Compound; Case; Theory; Remark; Length of the new N-Al bond in the product [Å]
α-Al2O3(0001) slab with a fluorinated surface holding 10.2 F per nm²; ligand transfer F* + Ga(NMe2)3 → NMe2* + GaF(NMe2)2, which hands NMe2 to a top Al atom (originally bonded to 2 O and 2 F), A = 1.37 nm² per surface cell; r2SCAN+rVV10; the starting site has a lower form; 1.74